Relaxed structures from a DFT study of Si2Cl6 adsorbed on GaN(0001), with NH2 on three in four of the top Ga atoms and NH3 on the rest

They can include metastable forms and reference structures, such as a clean host or a free molecule. Learned potentials proposed many of the starting structures, and made any amorphous part.

A slab (Cl6Ga48H36N60Si2), relaxed in r2SCAN+rVV10 with the first 57 atoms held:
152
Lattice="11.0056 0 0 -5.5028 9.5311 0 0 0 33" pbc="T T F"
H 1.828 0.011 5
H -0.904 1.588 5
H 1.828 3.165 5
H 7.331 3.188 5
H 4.598 4.766 5
H 7.33 6.342 5
H 1.827 6.365 5
H -0.904 7.942 5
H 1.828 9.52 5
N 7.339 0.003 6.02
N 4.586 1.588 5.954
N 10.085 1.588 6.02
N 1.836 3.18 6.02
N 7.339 3.174 6.02
N -0.917 4.766 5.954
N 4.582 4.766 6.02
N -3.667 6.357 6.02
N 1.836 6.351 6.02
N -0.921 7.942 6.02
N 4.586 7.943 5.954
N -3.667 9.528 6.02
Ga 3.708 0.068 6.603
Ga 0.917 1.588 6.64
Ga 6.341 1.589 6.604
Ga 3.708 3.109 6.603
Ga -1.795 3.245 6.604
Ga 0.839 4.766 6.603
Ga 6.42 4.766 6.64
Ga -1.795 6.286 6.603
Ga 3.708 6.422 6.603
Ga 0.917 7.943 6.64
Ga 6.342 7.943 6.603
Ga 3.708 9.463 6.604
N 3.668 0 8.56
N 9.171 0 8.56
N 0.917 1.589 8.56
N 6.42 1.589 8.56
N -1.834 3.177 8.56
N 3.668 3.177 8.56
N 0.917 4.766 8.56
N 6.42 4.766 8.56
N -1.834 6.354 8.56
N 3.668 6.354 8.56
N -4.586 7.943 8.56
N 0.917 7.943 8.56
Ga 1.834 0 9.198
Ga 7.337 0 9.198
Ga -0.917 1.589 9.198
Ga 4.586 1.589 9.198
Ga 1.834 3.177 9.198
Ga 7.337 3.177 9.198
Ga -0.917 4.766 9.198
Ga 4.586 4.766 9.198
Ga -3.668 6.354 9.198
Ga 1.834 6.354 9.198
Ga -0.917 7.943 9.198
Ga 4.586 7.943 9.198
N 1.835 0.002 11.144
N -0.913 1.585 11.137
N 4.586 1.585 11.146
N 1.83 3.171 11.136
N 7.337 3.183 11.138
N -0.92 4.765 11.146
N 4.593 4.764 11.136
N 1.832 6.359 11.136
N 7.333 6.353 11.145
N -0.915 7.939 11.145
N 4.588 7.943 11.147
N 1.829 9.528 11.137
Ga 9.164 0.003 11.781
Ga 0.916 1.586 11.802
Ga 6.427 1.592 11.782
Ga 3.665 3.181 11.776
Ga 9.171 3.168 11.782
Ga 0.922 4.767 11.775
Ga 6.421 4.765 11.806
Ga 3.666 6.347 11.777
Ga -1.84 6.354 11.791
Ga -4.581 7.946 11.793
Ga 0.917 7.943 11.803
Ga -1.833 9.525 11.791
N 9.155 0.003 13.721
N 0.916 1.584 13.739
N 6.432 1.598 13.724
N 3.663 3.183 13.713
N 9.174 3.16 13.724
N 0.925 4.767 13.712
N 6.422 4.766 13.746
N -1.846 6.347 13.745
N 3.665 6.341 13.715
N 0.917 7.942 13.741
N -4.584 7.953 13.748
N -1.826 9.522 13.745
Ga 4.591 1.599 14.285
Ga -0.909 4.752 14.287
Ga 4.569 7.939 14.283
Ga 1.844 0.015 14.406
Ga 7.323 0 14.399
Ga 10.093 1.573 14.397
Ga 1.83 3.178 14.384
Ga 7.346 3.186 14.401
Ga 4.585 4.759 14.395
Ga 1.837 6.353 14.393
Ga 7.32 6.356 14.409
Ga -0.909 7.924 14.4
N 7.181 0.069 16.314
N 1.972 0.169 16.313
N 10.1 1.406 16.309
N 4.646 1.688 16.275
N 1.727 3.198 16.292
N 7.479 3.27 16.317
N -0.852 4.656 16.279
N 4.62 4.662 16.31
N 1.902 6.427 16.306
N 7.12 6.397 16.313
N -0.845 7.726 16.3
N 4.457 7.93 16.273
H 4.692 2.693 16.536
H -0.002 4.112 16.535
H 3.563 7.464 16.531
H 5.488 1.175 16.587
H 1.837 2.222 16.579
H -1.717 4.184 16.591
H 5.41 5.249 16.59
H 1.001 6.822 16.588
H 5.245 7.394 16.644
H 4.481 8.914 16.589
H 8.045 0.44 16.704
H 3.792 1.277 16.658
H -0.068 1.845 16.68
H 9.35 1.968 16.704
H 7.374 2.335 16.704
H 2.547 3.648 16.69
H 6.67 3.765 16.683
H 3.82 5.146 16.707
H 1.877 5.491 16.7
H -0.78 5.604 16.655
H -3.661 7.291 16.73
H -1.743 7.483 16.7
H 1.648 8.652 16.679
H -2.872 9.042 16.713
H 1.094 0.066 16.81
H 7.613 5.677 16.83
H -0.484 8.524 16.811
Cl 3.424 2.926 19.369
Cl 5.904 8.505 19.392
Cl 0.103 2.715 19.523
Cl -1.79 8.706 19.475
Si 1.849 2.135 20.383
Si -3.514 9.313 20.383
Cl 1.903 2.802 22.304
Cl -3.521 8.621 22.294

A slab (Cl6Ga48H36N60Si2), relaxed in r2SCAN+rVV10 with the first 57 atoms held:
152
Lattice="11.0056 0 0 -5.5028 9.5311 0 0 0 33" pbc="T T F"
H 1.828 0.011 5
H -0.904 1.588 5
H 1.828 3.165 5
H 7.331 3.188 5
H 4.598 4.766 5
H 7.33 6.342 5
H 1.827 6.365 5
H -0.904 7.942 5
H 1.828 9.52 5
N 7.339 0.003 6.02
N 4.586 1.588 5.954
N 10.085 1.588 6.02
N 1.836 3.18 6.02
N 7.339 3.174 6.02
N -0.917 4.766 5.954
N 4.582 4.766 6.02
N -3.667 6.357 6.02
N 1.836 6.351 6.02
N -0.921 7.942 6.02
N 4.586 7.943 5.954
N -3.667 9.528 6.02
Ga 3.708 0.068 6.603
Ga 0.917 1.588 6.64
Ga 6.341 1.589 6.604
Ga 3.708 3.109 6.603
Ga -1.795 3.245 6.604
Ga 0.839 4.766 6.603
Ga 6.42 4.766 6.64
Ga -1.795 6.286 6.603
Ga 3.708 6.422 6.603
Ga 0.917 7.943 6.64
Ga 6.342 7.943 6.603
Ga 3.708 9.463 6.604
N 3.668 0 8.56
N 9.171 0 8.56
N 0.917 1.589 8.56
N 6.42 1.589 8.56
N -1.834 3.177 8.56
N 3.668 3.177 8.56
N 0.917 4.766 8.56
N 6.42 4.766 8.56
N -1.834 6.354 8.56
N 3.668 6.354 8.56
N -4.586 7.943 8.56
N 0.917 7.943 8.56
Ga 1.834 0 9.198
Ga 7.337 0 9.198
Ga -0.917 1.589 9.198
Ga 4.586 1.589 9.198
Ga 1.834 3.177 9.198
Ga 7.337 3.177 9.198
Ga -0.917 4.766 9.198
Ga 4.586 4.766 9.198
Ga -3.668 6.354 9.198
Ga 1.834 6.354 9.198
Ga -0.917 7.943 9.198
Ga 4.586 7.943 9.198
N 1.836 0.004 11.145
N -0.912 1.587 11.138
N 4.587 1.588 11.147
N 1.831 3.173 11.136
N 7.337 3.184 11.138
N -0.919 4.767 11.146
N 4.593 4.765 11.137
N 1.832 6.362 11.136
N 7.334 6.355 11.144
N -0.915 7.941 11.144
N 4.588 7.946 11.146
N 1.83 9.53 11.137
Ga 9.164 0.005 11.783
Ga 0.917 1.589 11.804
Ga 6.428 1.594 11.783
Ga 3.665 3.183 11.778
Ga 9.171 3.17 11.782
Ga 0.924 4.768 11.776
Ga 6.422 4.767 11.803
Ga -1.84 6.358 11.791
Ga 3.668 6.35 11.775
Ga -4.581 7.948 11.792
Ga 0.917 7.946 11.803
Ga -1.832 9.527 11.791
N 9.156 0.006 13.724
N 0.919 1.59 13.744
N 6.432 1.602 13.725
N 3.662 3.187 13.717
N 9.175 3.163 13.723
N 0.928 4.769 13.713
N 6.425 4.769 13.742
N 3.668 6.347 13.712
N -1.845 6.353 13.744
N 0.916 7.947 13.742
N -4.583 7.956 13.747
N -1.824 9.527 13.745
Ga 4.592 1.605 14.288
Ga -0.908 4.757 14.282
Ga 4.571 7.943 14.288
Ga 1.846 0.017 14.404
Ga 7.324 0.004 14.402
Ga -0.911 1.577 14.398
Ga 1.831 3.183 14.397
Ga 7.348 3.19 14.401
Ga 4.587 4.764 14.389
Ga 1.839 6.357 14.387
Ga 7.321 6.358 14.406
Ga -0.909 7.93 14.404
N 7.176 0.075 16.316
N 1.985 0.168 16.307
N 10.105 1.412 16.309
N 4.639 1.701 16.281
N 1.728 3.207 16.313
N 7.478 3.279 16.316
N -0.854 4.668 16.269
N 4.624 4.674 16.301
N 1.907 6.444 16.295
N 7.122 6.402 16.31
N -0.849 7.736 16.307
N 4.462 7.942 16.279
H 4.687 2.706 16.541
H -0.008 4.125 16.533
H 3.566 7.481 16.538
H 5.479 1.186 16.595
H 1.836 2.23 16.598
H -1.718 4.197 16.585
H 5.414 5.262 16.58
H -0.781 5.615 16.647
H 1.004 6.833 16.578
H 4.488 8.928 16.59
H 8.035 0.451 16.71
H 3.779 1.29 16.652
H -0.069 1.859 16.685
H 9.35 1.965 16.705
H 7.371 2.346 16.706
H 2.551 3.654 16.709
H 6.669 3.776 16.68
H 3.823 5.162 16.69
H 1.895 5.514 16.704
H -3.658 7.304 16.711
H 5.246 7.405 16.657
H -1.744 7.482 16.708
H 1.649 8.658 16.682
H -2.857 9.044 16.706
H 1.115 0.093 16.821
H 7.625 5.691 16.83
H -0.483 8.528 16.824
Cl -1.554 3.118 19.413
Cl 0.271 6.379 19.394
Cl 1.335 1.476 19.536
Cl 3.171 4.753 19.462
Si 0.211 2.93 20.411
Si 1.372 4.98 20.384
Cl -0.174 2.4 22.337
Cl 1.682 5.618 22.29

A slab (Cl6Ga48H36N60Si2), relaxed in r2SCAN+rVV10 with the first 57 atoms held:
152
Lattice="11.0056 0 0 -5.5028 9.5311 0 0 0 33" pbc="T T F"
H 1.828 0.011 5
H -0.904 1.588 5
H 1.828 3.165 5
H 7.331 3.188 5
H 4.598 4.766 5
H 7.33 6.342 5
H 1.827 6.365 5
H -0.904 7.942 5
H 1.828 9.52 5
N 7.339 0.003 6.02
N 4.586 1.588 5.954
N 10.085 1.588 6.02
N 1.836 3.18 6.02
N 7.339 3.174 6.02
N -0.917 4.766 5.954
N 4.582 4.766 6.02
N -3.667 6.357 6.02
N 1.836 6.351 6.02
N -0.921 7.942 6.02
N 4.586 7.943 5.954
N -3.667 9.528 6.02
Ga 3.708 0.068 6.603
Ga 0.917 1.588 6.64
Ga 6.341 1.589 6.604
Ga 3.708 3.109 6.603
Ga -1.795 3.245 6.604
Ga 0.839 4.766 6.603
Ga 6.42 4.766 6.64
Ga -1.795 6.286 6.603
Ga 3.708 6.422 6.603
Ga 0.917 7.943 6.64
Ga 6.342 7.943 6.603
Ga 3.708 9.463 6.604
N 3.668 0 8.56
N 9.171 0 8.56
N 0.917 1.589 8.56
N 6.42 1.589 8.56
N -1.834 3.177 8.56
N 3.668 3.177 8.56
N 0.917 4.766 8.56
N 6.42 4.766 8.56
N -1.834 6.354 8.56
N 3.668 6.354 8.56
N -4.586 7.943 8.56
N 0.917 7.943 8.56
Ga 1.834 0 9.198
Ga 7.337 0 9.198
Ga -0.917 1.589 9.198
Ga 4.586 1.589 9.198
Ga 1.834 3.177 9.198
Ga 7.337 3.177 9.198
Ga -0.917 4.766 9.198
Ga 4.586 4.766 9.198
Ga -3.668 6.354 9.198
Ga 1.834 6.354 9.198
Ga -0.917 7.943 9.198
Ga 4.586 7.943 9.198
N 1.837 0.003 11.144
N -0.911 1.586 11.137
N 4.587 1.587 11.147
N 1.831 3.172 11.136
N 7.338 3.183 11.137
N -0.919 4.766 11.146
N 4.593 4.764 11.137
N 1.832 6.36 11.136
N 7.334 6.353 11.144
N -0.914 7.94 11.144
N 4.588 7.944 11.146
N 1.829 9.529 11.137
Ga 9.165 0.004 11.781
Ga 0.918 1.588 11.803
Ga 6.428 1.593 11.783
Ga 3.664 3.182 11.779
Ga 9.172 3.169 11.782
Ga 0.924 4.766 11.777
Ga 6.422 4.765 11.804
Ga 3.668 6.349 11.776
Ga -1.839 6.356 11.791
Ga -4.581 7.946 11.79
Ga 0.917 7.944 11.803
Ga -1.832 9.526 11.791
N 9.157 0.004 13.722
N 0.919 1.587 13.742
N 6.433 1.6 13.724
N 3.661 3.185 13.719
N 9.176 3.161 13.722
N 0.928 4.767 13.715
N 6.424 4.766 13.743
N 3.668 6.345 13.713
N -1.844 6.351 13.745
N 0.916 7.944 13.743
N -4.583 7.953 13.744
N -1.823 9.524 13.744
Ga 4.593 1.601 14.287
Ga -0.908 4.754 14.283
Ga 4.572 7.941 14.286
Ga 1.846 0.013 14.399
Ga 7.324 0.003 14.4
Ga 10.095 1.574 14.396
Ga 1.829 3.179 14.397
Ga 7.348 3.187 14.4
Ga 4.587 4.763 14.392
Ga 1.84 6.356 14.389
Ga 7.321 6.355 14.405
Ga -0.908 7.927 14.406
N 7.183 0.073 16.314
N 1.986 0.168 16.297
N 10.104 1.413 16.309
N 4.65 1.697 16.277
N 1.728 3.194 16.315
N 7.481 3.274 16.315
N -0.857 4.665 16.27
N 4.63 4.673 16.304
N 1.907 6.439 16.299
N 7.124 6.406 16.309
N -0.844 7.734 16.31
N 4.467 7.942 16.278
H 4.7 2.701 16.537
H -0.013 4.123 16.538
H 3.574 7.481 16.539
H 5.49 1.182 16.59
H 1.853 2.215 16.589
H -1.721 4.194 16.585
H 5.419 5.263 16.58
H -0.784 5.613 16.649
H 1.001 6.824 16.579
H 4.493 8.928 16.588
H 8.046 0.447 16.704
H 3.793 1.289 16.658
H -0.071 1.865 16.683
H 9.347 1.971 16.695
H 7.369 2.341 16.705
H 2.548 3.649 16.705
H 6.678 3.777 16.682
H 3.829 5.154 16.704
H 1.894 5.507 16.703
H -3.652 7.311 16.7
H 5.253 7.406 16.652
H -1.738 7.485 16.715
H 1.655 8.655 16.678
H -2.851 9.059 16.712
H 1.12 0.107 16.82
H 7.629 5.699 16.831
H -0.473 8.524 16.827
Cl 3.635 3.42 19.349
Cl -1.309 3.101 19.416
Cl 0.674 5.762 19.424
Cl 1.635 0.789 19.701
Si 2.118 2.623 20.444
Si 0.225 4.024 20.383
Cl -0.36 4.448 22.284
Cl 2.738 2.409 22.37

A slab (Cl6Ga48H36N60Si2), relaxed in r2SCAN+rVV10 with the first 57 atoms held:
152
Lattice="11.0056 0 0 -5.5028 9.5311 0 0 0 33" pbc="T T F"
H 1.828 0.011 5
H -0.904 1.588 5
H 1.828 3.165 5
H 7.331 3.188 5
H 4.598 4.766 5
H 7.33 6.342 5
H 1.827 6.365 5
H -0.904 7.942 5
H 1.828 9.52 5
N 7.339 0.003 6.02
N 4.586 1.588 5.954
N 10.085 1.588 6.02
N 1.836 3.18 6.02
N 7.339 3.174 6.02
N -0.917 4.766 5.954
N 4.582 4.766 6.02
N -3.667 6.357 6.02
N 1.836 6.351 6.02
N -0.921 7.942 6.02
N 4.586 7.943 5.954
N -3.667 9.528 6.02
Ga 3.708 0.068 6.603
Ga 0.917 1.588 6.64
Ga 6.341 1.589 6.604
Ga 3.708 3.109 6.603
Ga -1.795 3.245 6.604
Ga 0.839 4.766 6.603
Ga 6.42 4.766 6.64
Ga -1.795 6.286 6.603
Ga 3.708 6.422 6.603
Ga 0.917 7.943 6.64
Ga 6.342 7.943 6.603
Ga 3.708 9.463 6.604
N 3.668 0 8.56
N 9.171 0 8.56
N 0.917 1.589 8.56
N 6.42 1.589 8.56
N -1.834 3.177 8.56
N 3.668 3.177 8.56
N 0.917 4.766 8.56
N 6.42 4.766 8.56
N -1.834 6.354 8.56
N 3.668 6.354 8.56
N -4.586 7.943 8.56
N 0.917 7.943 8.56
Ga 1.834 0 9.198
Ga 7.337 0 9.198
Ga -0.917 1.589 9.198
Ga 4.586 1.589 9.198
Ga 1.834 3.177 9.198
Ga 7.337 3.177 9.198
Ga -0.917 4.766 9.198
Ga 4.586 4.766 9.198
Ga -3.668 6.354 9.198
Ga 1.834 6.354 9.198
Ga -0.917 7.943 9.198
Ga 4.586 7.943 9.198
N 1.836 0.004 11.144
N -0.911 1.585 11.138
N 4.586 1.587 11.147
N 1.831 3.172 11.137
N 7.337 3.182 11.137
N -0.918 4.766 11.146
N 4.592 4.764 11.136
N 1.832 6.36 11.137
N 7.334 6.354 11.144
N -0.915 7.941 11.144
N 4.587 7.944 11.146
N 1.83 9.528 11.137
Ga 9.165 0.004 11.782
Ga 0.917 1.588 11.805
Ga 6.427 1.592 11.782
Ga 3.665 3.182 11.778
Ga 9.171 3.168 11.781
Ga 0.924 4.766 11.777
Ga 6.421 4.765 11.803
Ga 3.667 6.348 11.777
Ga -1.839 6.356 11.789
Ga -4.581 7.947 11.791
Ga 0.917 7.944 11.804
Ga -1.833 9.526 11.792
N 9.156 0.004 13.724
N 0.918 1.587 13.744
N 6.432 1.598 13.723
N 3.662 3.185 13.717
N 9.175 3.161 13.722
N 0.928 4.767 13.715
N 6.422 4.765 13.741
N 3.667 6.344 13.716
N -1.844 6.351 13.742
N 0.916 7.944 13.743
N -4.583 7.955 13.744
N -1.825 9.524 13.746
Ga 4.592 1.601 14.287
Ga -0.909 4.754 14.282
Ga 4.572 7.941 14.287
Ga 1.844 0.015 14.406
Ga 7.323 0.002 14.401
Ga 10.094 1.575 14.399
Ga 1.832 3.18 14.397
Ga 7.347 3.187 14.396
Ga 4.586 4.761 14.395
Ga 1.839 6.355 14.392
Ga 7.321 6.356 14.399
Ga -0.91 7.927 14.404
N 7.18 0.07 16.315
N 1.988 0.162 16.31
N 10.101 1.419 16.314
N 4.644 1.693 16.279
N 1.729 3.196 16.31
N 7.478 3.277 16.309
N -0.86 4.664 16.271
N 4.623 4.668 16.31
N 1.901 6.431 16.305
N 7.119 6.392 16.297
N -0.849 7.729 16.305
N 4.466 7.941 16.279
H 4.69 2.698 16.541
H -0.016 4.122 16.541
H 3.574 7.477 16.541
H 5.484 1.178 16.591
H 1.84 2.22 16.593
H -1.728 4.194 16.581
H 5.412 5.259 16.586
H -0.787 5.614 16.642
H 0.996 6.822 16.578
H 4.489 8.926 16.591
H 8.041 0.447 16.706
H 3.785 1.279 16.65
H -0.072 1.873 16.68
H 9.345 1.983 16.696
H 7.377 2.346 16.707
H 2.547 3.647 16.71
H 6.668 3.772 16.673
H 3.822 5.152 16.706
H 1.875 5.494 16.697
H -3.649 7.28 16.72
H 5.254 7.406 16.653
H -1.738 7.474 16.716
H 1.654 8.652 16.679
H -2.853 9.032 16.699
H 1.122 0.081 16.831
H 7.599 5.661 16.81
H -0.473 8.511 16.83
Cl 0.398 5.951 19.42
Cl -1.158 3.023 19.501
Cl 6.544 4.821 19.508
Cl -2.881 7.741 19.506
Si -0.968 4.825 20.422
Si -3.049 5.936 20.452
Cl -0.327 4.536 22.331
Cl 7.379 6.267 22.373

A slab (Cl6Ga48H36N60Si2), relaxed in r2SCAN+rVV10 with the first 57 atoms held:
152
Lattice="11.0056 0 0 -5.5028 9.5311 0 0 0 33" pbc="T T F"
H 1.828 0.011 5
H -0.904 1.588 5
H 1.828 3.165 5
H 7.331 3.188 5
H 4.598 4.766 5
H 7.33 6.342 5
H 1.827 6.365 5
H -0.904 7.942 5
H 1.828 9.52 5
N 7.339 0.003 6.02
N 4.586 1.588 5.954
N 10.085 1.588 6.02
N 1.836 3.18 6.02
N 7.339 3.174 6.02
N -0.917 4.766 5.954
N 4.582 4.766 6.02
N -3.667 6.357 6.02
N 1.836 6.351 6.02
N -0.921 7.942 6.02
N 4.586 7.943 5.954
N -3.667 9.528 6.02
Ga 3.708 0.068 6.603
Ga 0.917 1.588 6.64
Ga 6.341 1.589 6.604
Ga 3.708 3.109 6.603
Ga -1.795 3.245 6.604
Ga 0.839 4.766 6.603
Ga 6.42 4.766 6.64
Ga -1.795 6.286 6.603
Ga 3.708 6.422 6.603
Ga 0.917 7.943 6.64
Ga 6.342 7.943 6.603
Ga 3.708 9.463 6.604
N 3.668 0 8.56
N 9.171 0 8.56
N 0.917 1.589 8.56
N 6.42 1.589 8.56
N -1.834 3.177 8.56
N 3.668 3.177 8.56
N 0.917 4.766 8.56
N 6.42 4.766 8.56
N -1.834 6.354 8.56
N 3.668 6.354 8.56
N -4.586 7.943 8.56
N 0.917 7.943 8.56
Ga 1.834 0 9.198
Ga 7.337 0 9.198
Ga -0.917 1.589 9.198
Ga 4.586 1.589 9.198
Ga 1.834 3.177 9.198
Ga 7.337 3.177 9.198
Ga -0.917 4.766 9.198
Ga 4.586 4.766 9.198
Ga -3.668 6.354 9.198
Ga 1.834 6.354 9.198
Ga -0.917 7.943 9.198
Ga 4.586 7.943 9.198
N 1.833 0.005 11.141
N -0.913 1.586 11.137
N 4.585 1.589 11.145
N 1.83 3.174 11.137
N 7.336 3.181 11.137
N -0.918 4.764 11.146
N 4.591 4.764 11.135
N 1.833 6.358 11.139
N 7.334 6.352 11.142
N 4.588 7.944 11.144
N 1.832 9.529 11.138
N -0.914 7.941 11.152
Ga 3.663 0.004 11.781
Ga 9.169 0.004 11.786
Ga 0.914 1.591 11.805
Ga 6.426 1.592 11.784
Ga 3.664 3.184 11.781
Ga 9.169 3.167 11.786
Ga 0.922 4.766 11.785
Ga 6.419 4.764 11.804
Ga -1.842 6.348 11.781
Ga 3.67 6.348 11.78
Ga -4.581 7.946 11.79
Ga 0.928 7.944 11.796
N 3.668 0 13.743
N 9.163 0.002 13.727
N 0.915 1.591 13.739
N 6.427 1.592 13.722
N 3.662 3.183 13.718
N 9.17 3.164 13.725
N 0.923 4.769 13.724
N 6.421 4.766 13.738
N -1.841 6.349 13.745
N 3.667 6.346 13.714
N -4.579 7.952 13.732
N 0.924 7.947 13.752
Ga 4.593 1.606 14.301
Ga -0.91 4.749 14.306
Ga -0.914 7.938 14.285
Ga 4.581 7.938 14.296
Ga 1.827 0.014 14.416
Ga 7.338 0.013 14.415
Ga -0.911 1.578 14.405
Ga 1.832 3.178 14.403
Ga 7.338 3.187 14.402
Ga 4.588 4.762 14.401
Ga 1.844 6.35 14.404
Ga 7.313 6.355 14.414
N 7.283 0.141 16.322
N 1.923 0.186 16.303
N 10.106 1.423 16.316
N 4.623 1.683 16.288
N 1.721 3.193 16.311
N 7.453 3.224 16.313
N -0.91 4.613 16.292
N 4.613 4.647 16.308
N 1.978 6.372 16.303
N 7.131 6.357 16.305
N 4.557 7.894 16.283
H 5.469 1.199 16.617
H 1.834 2.216 16.594
H 7.372 2.262 16.643
H 4.641 2.688 16.551
H -1.77 4.1 16.565
H -0.055 4.093 16.568
H 5.397 5.219 16.625
H 3.693 7.404 16.575
H 5.391 7.373 16.595
Cl -0.928 7.916 16.6
H 4.573 8.866 16.622
H 8.22 0.3 16.682
H 3.777 1.235 16.653
H -0.089 1.91 16.687
H 9.322 1.935 16.712
H 2.53 3.648 16.724
H 6.627 3.674 16.697
H 3.808 5.139 16.69
H 1.82 5.442 16.68
H -0.906 5.523 16.749
H 7.473 5.49 16.709
H 1.22 6.909 16.71
H -3.314 7.079 16.742
H 1.484 8.796 16.732
H 1.015 0.191 16.755
H -3.026 9.002 16.757
H 0.235 8.866 18.659
Cl -2.784 5.193 19.42
Cl 0.861 5.435 19.41
Cl -3.136 8.487 19.547
N 0.578 8.603 19.571
H 1.409 9.107 19.838
Si 0.15 7.153 20.309
Si -2.189 6.885 20.403
Cl 0.919 7.197 22.198
Cl -2.805 6.746 22.339

A slab (Cl6Ga48H36N60Si2), relaxed in r2SCAN+rVV10 with the first 57 atoms held:
152
Lattice="11.0056 0 0 -5.5028 9.5311 0 0 0 33" pbc="T T F"
H 1.828 0.011 5
H -0.904 1.588 5
H 1.828 3.165 5
H 7.331 3.188 5
H 4.598 4.766 5
H 7.33 6.342 5
H 1.827 6.365 5
H -0.904 7.942 5
H 1.828 9.52 5
N 7.339 0.003 6.02
N 4.586 1.588 5.954
N 10.085 1.588 6.02
N 1.836 3.18 6.02
N 7.339 3.174 6.02
N -0.917 4.766 5.954
N 4.582 4.766 6.02
N -3.667 6.357 6.02
N 1.836 6.351 6.02
N -0.921 7.942 6.02
N 4.586 7.943 5.954
N -3.667 9.528 6.02
Ga 3.708 0.068 6.603
Ga 0.917 1.588 6.64
Ga 6.341 1.589 6.604
Ga 3.708 3.109 6.603
Ga -1.795 3.245 6.604
Ga 0.839 4.766 6.603
Ga 6.42 4.766 6.64
Ga -1.795 6.286 6.603
Ga 3.708 6.422 6.603
Ga 0.917 7.943 6.64
Ga 6.342 7.943 6.603
Ga 3.708 9.463 6.604
N 3.668 0 8.56
N 9.171 0 8.56
N 0.917 1.589 8.56
N 6.42 1.589 8.56
N -1.834 3.177 8.56
N 3.668 3.177 8.56
N 0.917 4.766 8.56
N 6.42 4.766 8.56
N -1.834 6.354 8.56
N 3.668 6.354 8.56
N -4.586 7.943 8.56
N 0.917 7.943 8.56
Ga 1.834 0 9.198
Ga 7.337 0 9.198
Ga -0.917 1.589 9.198
Ga 4.586 1.589 9.198
Ga 1.834 3.177 9.198
Ga 7.337 3.177 9.198
Ga -0.917 4.766 9.198
Ga 4.586 4.766 9.198
Ga -3.668 6.354 9.198
Ga 1.834 6.354 9.198
Ga -0.917 7.943 9.198
Ga 4.586 7.943 9.198
N 1.833 0.004 11.141
N -0.914 1.585 11.138
N 4.585 1.589 11.144
N 1.828 3.175 11.137
N 7.336 3.182 11.136
N -0.918 4.764 11.146
N 4.591 4.766 11.134
N 1.833 6.359 11.138
N 7.334 6.352 11.142
N 4.589 7.943 11.146
N 1.833 9.527 11.138
N -0.913 7.941 11.151
Ga 3.663 0.002 11.779
Ga 9.169 0.001 11.788
Ga 0.914 1.59 11.803
Ga 6.427 1.59 11.781
Ga 3.663 3.185 11.777
Ga 9.169 3.167 11.785
Ga 0.922 4.769 11.785
Ga 6.419 4.764 11.803
Ga -1.842 6.35 11.782
Ga 3.669 6.349 11.782
Ga -4.58 7.945 11.793
Ga 0.927 7.944 11.8
N 3.669 0.001 13.741
N 0.917 1.59 13.738
N 6.431 1.588 13.715
N 3.661 3.184 13.713
N 9.17 3.163 13.724
N 0.922 4.775 13.725
N 6.419 4.767 13.736
N 3.665 6.346 13.717
N -1.841 6.352 13.744
N -4.573 7.95 13.739
N 3.661 9.528 13.73
N 0.924 7.946 13.753
Ga 4.598 1.607 14.285
Ga -0.914 4.751 14.303
Ga -0.913 7.939 14.3
Ga 4.585 7.934 14.3
Ga 1.833 0.017 14.414
Ga 7.344 0.009 14.419
Ga 10.093 1.576 14.404
Ga 1.829 3.182 14.39
Ga 7.337 3.185 14.399
Ga 4.587 4.762 14.399
Ga 7.317 6.35 14.419
Ga 1.842 6.352 14.416
N 1.892 0.158 16.323
N 7.289 0.161 16.316
N 10.13 1.385 16.303
N 4.605 1.696 16.274
N 1.683 3.192 16.294
N 7.434 3.229 16.304
N -0.935 4.622 16.287
N 4.575 4.636 16.309
N 7.159 6.327 16.319
N 1.982 6.353 16.319
N 4.591 7.866 16.287
H 4.565 2.707 16.527
H 3.78 1.194 16.613
H 5.462 1.266 16.635
H 1.802 2.222 16.584
H 7.412 2.255 16.618
H -1.797 4.109 16.556
H -0.087 4.096 16.567
H 5.436 7.347 16.582
H 3.739 7.369 16.595
Cl -0.94 7.941 16.598
H 4.614 8.833 16.638
H 0.937 0.224 16.672
H 9.283 1.742 16.732
H -0.145 1.976 16.692
H 6.578 3.621 16.687
H 2.457 3.672 16.741
H 3.764 5.151 16.653
H 5.359 5.185 16.66
H 7.41 5.405 16.669
H -0.928 5.534 16.74
H 1.674 5.467 16.707
H 1.347 7.032 16.721
H -3.203 8.862 16.744
H 8.192 0.075 16.765
H -3.175 6.947 16.758
H 1.182 9.006 16.751
H 2.381 0.983 18.192
N 2.529 1.316 19.143
H 3.32 1.934 19.236
Cl -1.745 3.124 19.299
Cl 1.08 4.827 19.598
Cl 5.516 9.315 19.718
Si 1.272 1.308 20.259
Si -0.015 3.276 20.387
Cl 2.014 1.032 22.142
Cl -0.52 3.765 22.299
